formula & functional & remark & E$_{ads}$ at the step foot (vs. free atom, negative = bound) [eV] \\
\hline
a single Bi adatom at an A step (with a square microfacet) of Ir(111) & r2SCAN+rVV10 & this method missed its lab check on metal adatoms & -5.456 \\
single Mo adatom at a triangular-microfacet step edge (B step) on the (0001) face of Ti & r2SCAN+rVV10 & this method missed its lab check on metal adatoms; the adatom is metastable, as it's lower once it enters or rearranges the surface & -5.289 \\
single Sn adatom at a close-packed step on vicinal Nb(110) & PBEsol & the same calculation in r2SCAN+rVV10 missed its lab check on metal adatoms & -5.322 \\
single Sn adatom at a close-packed step of fcc Co(100) & r2SCAN+rVV10 & this method missed its lab check on metal adatoms & -4.889 \\
a single Zn adatom at an A step (with a square microfacet) of Re(0001) & r2SCAN+rVV10 & this method missed its lab check on metal adatoms & -2.588 \\
single Ru adatom at a square-microfacet (A-type) step on the Hf(0001) surface & r2SCAN+rVV10 & this method missed its lab check on metal adatoms; the program warned about an electronic state; the slab's magnetism may be an artefact & -7.715 \\
single Ni adatom at a triangular-microfacet step edge (B step) on the (111) face of Au & r2SCAN+rVV10 & this method missed its lab check on metal adatoms; the adatom is metastable, as it's lower once it enters or rearranges the surface & -3.755 \\
single Au adatom at a square-microfacet (A-type) step on the Os(0001) surface & RPBE & the same calculation in r2SCAN+rVV10 missed its lab check on metal adatoms & -3.342 \\
a single Pd adatom at a close-packed step of Rh(100) & PBEsol & the same calculation in r2SCAN+rVV10 missed its lab check on metal adatoms & -4.635 \\
single Mn adatom at a close-packed step on vicinal Pt(100) & RPBE & the same calculation in r2SCAN+rVV10 missed its lab check on metal adatoms & -4.297 \\
single Al adatom at a square-microfacet (A-type) step on the Zn(0001) surface & r2SCAN+rVV10 & this method missed its lab check on metal adatoms; the adatom is metastable, as it's lower once it enters or rearranges the surface & -3.268 \\
a single Fe adatom at a B step (with a triangular microfacet) of Ag(111) & RPBE & the same calculation in r2SCAN+rVV10 missed its lab check on metal adatoms & -2.420 \\
single Ag adatom at a square-microfacet (A-type) step on the Ni(111) surface & r2SCAN+rVV10 & this method missed its lab check on metal adatoms & -3.389 \\
a single Au adatom at a close-packed step of Ta(110) & PBEsol & the same calculation in r2SCAN+rVV10 missed its lab check on metal adatoms & -4.909 \\
single Ir adatom at a close-packed step on vicinal V(110) & r2SCAN+rVV10 & this method missed its lab check on metal adatoms & -8.533 \\
single Mo adatom at a triangular-microfacet step edge (B step) on the (111) face of Pd & r2SCAN+rVV10 & this method missed its lab check on metal adatoms; the adatom is metastable, as it's lower once it enters or rearranges the surface; functionals disagree on its spin; the slab's magnetism may be an artefact & -4.775 \\
single Al adatom at an Ti-substituted B-type step of Al(111), with every second edge atom replaced by Ti & RPBE & the same calculation in r2SCAN+rVV10 missed its lab check on metal adatoms; the slab's magnetism may be an artefact; the added element's arrangement is assumed & -3.166 \\